Calculated properties

According to PW91, a GeSiN2O(001) slab (P2_1) (9.6-Å-thick slab) has an ionization potential (IP) of 6.53 eV.

According to LDA, a CdZnO2(010) slab (Pmc2_1) (12.0-Å-thick slab) has an ionization potential (IP) of 6.01 eV.

At the HSE06 level, a freestanding sheet of TiSnS4 shows an ionization potential (IP) of 7.01 eV.

According to r2SCAN+rVV10, a freestanding sheet of Bi2Sb2SeTe5 (C2/m) (N = 3 layers) has an ionization potential (IP) of 5.05 eV.

At the HSEsol level, an In3GaN4(010) slab (Cm) (8.6-Å-thick slab) shows an ionization potential (IP) of 6.13 eV.

At the optB88-vdW level, the (001) surface of ZnWO4 (P2/c) (9.9 Å film) shows an ionization potential (IP) of 8.07 eV.

According to PBE, a freestanding sheet of WMoS2Se2 (Cm) (N = 2 layers) (remark: doubtful) has an ionization potential (IP) of 5.19 eV.

According to HSE06@PBE, a pyrite-type CdS2(001) slab (12.6-Å-thick slab) has an ionization potential (IP) of 5.56 eV.